tetragonal Hf4SSe3Ta4 (space group I4mm, tetragonal) was studied in optB88-vdW, where its calculated E_gap equals 0.00 eV.